Simulation summary

[r2SCAN] Sc4Rh2PdAu [R-3m]: single-crystal elastic constant C11 = 188 GPa, single-crystal elastic constant C12 = 108 GPa, single-crystal elastic constant C13 = 101 GPa, single-crystal elastic constant C33 = 193 GPa, single-crystal elastic constant C44 = 36.2 GPa, single-crystal elastic constant C14 = -7.9 GPa
[r²SCAN+rVV10] CsAgHfS3 [P2_1/m]: principal EFG component Vzz at the Cs site = -7.88 ×10²¹ V/m², electric field gradient asymmetry η at the cesium nucleus = 0.98, unsigned quadrupole coupling constant (QCC) of Cs = 0.654 MHz, Cs NQR frequency ν_NQR (highest line) = 0.126 MHz, principal EFG component Vzz at the Ag site = -1.11 ×10²¹ V/m², electric field gradient asymmetry η at the silver nucleus = 0.07